Computed values

Task: estimate the rev-vdW-DF2 result for an ordered monolayer of the sulfonic acid C4H10O3S (R-SO3H → RSO3* + ½ H2, R = butyl) on adsorbate-free Co(0001) surface (3.17 molecules per nm², 1 per cell).
Answer: number of gauche defects in the tails 0 per cell, mean count of surface attachment bonds 3 per molecule and average O–Co bond length (molecule–surface) 2.11 Å

Task: estimate the rev-vdW-DF2 result for an ordered monolayer of the sulfonic acid C18H38O3S (R-SO3H → RSO3* + H*, R = octadecyl, H* on a surface anion) on bare anatase TiO2(101) slab (5.17 molecules per nm², 2 per cell).
Answer: number of gauche defects in the tails 0 per cell, mean count of surface attachment bonds 1 per molecule and average O–Ti bond length (molecule–surface) 1.98 Å

Q: What does rev-vdW-DF2 give for an ordered monolayer of the thiol C11H24S (R-SH → RS* + H*, R = undecyl, H* on a surface anion) on bare (0001)-oriented α-Al2O3 substrate (3.41 molecules per nm², 2 per cell)?
A: The number of gauche defects in the tails is 0 per cell, the mean count of surface attachment bonds is 1 per molecule and the average S–Al bond length (molecule–surface) is 2.22 Å.

Q: What does rev-vdW-DF2 give for an ordered monolayer of the phosphonic acid C11H25O3P (R-PO(OH)2 → RPO3H* + H*, R = undecyl, H* on a surface anion) on bare monoclinic ZrO2(-111) (2.25 molecules per nm², 1 per cell) (remark: protons moved, so the layer isn't quite the equation's product)?
A: The number of gauche defects in the tails is 0 per cell, the mean count of surface attachment bonds is 3 per molecule and the average O–Zr bond length (molecule–surface) is 2.18 Å.

Q: What does rev-vdW-DF2 give for an ordered monolayer of the amine C4H11N (R-NH2 → RNH2*, R = butyl) on bare Mo(110) (4.09 molecules per nm², 2 per cell)?
A: The number of gauche defects in the tails is 0 per cell, the mean count of surface attachment bonds is 1 per molecule and the average N–Mo bond length (molecule–surface) is 2.33 Å.

Task: estimate the rev-vdW-DF2 result for an ordered monolayer of the phosphonic acid C12H27O3P (R-PO(OH)2 → RPO3H* + H*, R = dodecyl, H* on a surface anion) on bare monoclinic HfO2(001) substrate (3.79 molecules per nm², 1 per cell) (remark: includes a rearrangement of the surface).
Answer: number of gauche defects in the tails 0 per cell, mean count of surface attachment bonds 3 per molecule and average O–Hf bond length (molecule–surface) 2.29 Å

Task: estimate the rev-vdW-DF2 result for an ordered monolayer of the phosphonic acid C11H25O3P (R-PO(OH)2 → RPO3H* + H*, R = undecyl, H* on a surface anion) on uncoated Cu2O(111) substrate (4.84 molecules per nm², 3 per cell) (remark: a non-stoichiometric surface may be more stable; not every molecule is bonded to the surface; protons moved, so the layer isn't quite the equation's product; includes a rearrangement of the surface).
Answer: number of gauche defects in the tails 0 per cell, mean count of surface attachment bonds 0.67 per molecule and average O–Cu bond length (molecule–surface) 1.88 Å

Q: What does rev-vdW-DF2 give for an ordered monolayer of the phosphonic acid C10H6F17O3P (R-PO(OH)2 → RPO3H* + ½ H2, R = 1H,1H,2H,2H-perfluorodecyl) on adsorbate-free W(110) surface (2.83 molecules per nm², 1 per cell)?
A: The number of gauche defects in the tails is 0 per cell, the mean count of surface attachment bonds is 3 per molecule and the average O–W bond length (molecule–surface) is 2.26 Å.

Task: estimate the rev-vdW-DF2 result for an ordered monolayer of the phosphonic acid C8H19O3P (R-PO(OH)2 → RPO3* + H2, R = octyl) on uncoated TiN(100) substrate (3.74 molecules per nm², 1 per cell).
Answer: number of gauche defects in the tails 0 per cell, mean count of surface attachment bonds 3 per molecule and average O–Ti bond length (molecule–surface) 1.99 Å

Task: estimate the rev-vdW-DF2 result for an ordered monolayer of the silanetriol C6H7F9O3Si (O-H* + R-Si(OH)3 → O-Si(OH)2R* + H2O, R = 1H,1H,2H,2H-perfluorohexyl) on hydroxylated α-quartz SiO2(0001) (9.7 geminal silanols/nm²) (2.44 molecules per nm², 1 per cell) (remark: the silanes aren't cross-linked).
Answer: number of gauche defects in the tails 0 per cell, mean count of surface attachment bonds 1 per molecule and molecule–substrate bond length d(Si–O) 1.70 Å

Q: What does rev-vdW-DF2 give for an ordered monolayer of the carboxylic acid C5H10O2 (R-COOH → RCOO* + ½ H2, R = butyl) on adsorbate-free Ru(0001) surface (3.97 molecules per nm², 1 per cell)?
A: The number of gauche defects in the tails is 0 per cell, the mean count of surface attachment bonds is 2 per molecule and the average O–Ru bond length (molecule–surface) is 2.10 Å.

Q: What does rev-vdW-DF2 give for an ordered monolayer of the phosphonic acid C12H27O3P (R-PO(OH)2 → RPO3* + H2, R = dodecyl) on adsorbate-free Ta(110) surface (5.21 molecules per nm², 2 per cell)?
A: The number of gauche defects in the tails is 0 per cell, the mean count of surface attachment bonds is 5.5 per molecule and the average O–Ta bond length (molecule–surface) is 2.30 Å.

Q: What does rev-vdW-DF2 give for an ordered monolayer of the phosphonic acid C12H27O3P (R-PO(OH)2 → RPO3H* + ½ H2, R = dodecyl) on adsorbate-free Au(111) surface (3.92 molecules per nm², 2 per cell) (remark: without the herringbone reconstruction)?
A: The number of gauche defects in the tails is 0 per cell, the mean count of surface attachment bonds is 2 per molecule and the average O–Au bond length (molecule–surface) is 2.30 Å.

Q: What does rev-vdW-DF2 give for an ordered monolayer of the phosphonic acid C18H39O3P (R-PO(OH)2 → RPO3H* + H*, R = octadecyl, H* on a surface anion) on bare monoclinic WO3(001) (1.84 molecules per nm², 1 per cell) (remark: protons moved, so the layer isn't quite the equation's product)?
A: The number of gauche defects in the tails is 0 per cell, the mean count of surface attachment bonds is 1 per molecule and the molecule–substrate bond length d(O–W) is 2.12 Å.

Q: What does rev-vdW-DF2 give for an ordered monolayer of the alcohol C18H38O (R-OH → RO* + ½ H2, R = octadecyl) on adsorbate-free Cu(111) surface (5.21 molecules per nm², 2 per cell)?
A: The number of gauche defects in the tails is 0 per cell, the mean count of surface attachment bonds is 3 per molecule and the average O–Cu bond length (molecule–surface) is 2.07 Å.

Q: What does rev-vdW-DF2 give for an ordered monolayer of the phosphonic acid C8H19O3P (R-PO(OH)2 → RPO3H* + ½ H2, R = octyl) on adsorbate-free Ir(111) surface (4.49 molecules per nm², 2 per cell)?
A: The number of gauche defects in the tails is 0 per cell, the mean count of surface attachment bonds is 2 per molecule and the average O–Ir bond length (molecule–surface) is 2.16 Å.